{"compound": "Sb2SeTe2", "space_group": "No. 1", "system": "neutral selenium vacancy defect (Vac_Se) (3-fold site), 30-atom cell, from the pure elements", "method": "PBE", "formation enthalpy [eV]": 1.33}
{"compound": "AlB2-type ScB2", "space_group": "P6/mmm", "system": "(11-20) surface, 10.9 Å film", "method": "AM05", "remark": "doubtful: it includes the strain energy of another functional's geometry", "surface formation energy [J m⁻²]": 3.39}
{"compound": "Sc4InN5", "space_group": "C2/m", "system": "O substituting for N (next to 2 In and 4 Sc), 1 in 15", "method": "SevenNet-0 (machine-learned potential)", "substitution energy [eV]": -2.70}
{"compound": "Hf3AlC", "space_group": "No. 63", "method": "r2SCAN", "DOS near E_F (about ±0.4 eV) [states/eV per atom]": 0.491}
{"compound": "Sb2Te3", "space_group": "R-3m", "system": "sheet, 2 layers", "method": "LDA", "VBM depth below vacuum [eV]": 4.08}
{"compound": "Zn2SeTe", "space_group": "P3m1", "system": "(11-20) surface, 8.4 Å film", "method": "LDA", "VBM depth below vacuum [eV]": 5.75}
{"compound": "bcc K", "system": "(111) surface plane, 10.5 Å film", "method": "SevenNet-l3i5 (machine-learned potential)", "surface formation energy [J m⁻²]": 0.00, "experiment": "K (bcc, Im-3m): mean surface energy 0.149 J/m²"}
{"compound": "Pt3Zn3Sn2", "space_group": "No. 25", "system": "aluminum at the zinc position (Al_Zn) (site 1 of 2), 16.7% Al", "method": "PBEsol", "DOS near E_F (about ±0.4 eV) [states/eV per atom]": 0.284}